{"compound": "(001)-cut slab of alpha-PbO2-type TiO2 (Pbcn) with 5 cationic layers and vacuum on both sides", "system": "indexed with a = 4.5 Å, b = 5.5 Å, c = 4.9 Å, no adsorbates", "method": "one-shot HSE06 on r²SCAN+rVV10 orbitals and geometries", "remark": "not checked against measurements; these methods wrongly put other TiO2 phases below rutile", "energy relative to the bulk rutile (P42/mnm) phase [meV per cation]": 365.1, "energy of the crystal that it was cut from relative to the bulk rutile (P42/mnm) phase [meV per cation]": -8.7}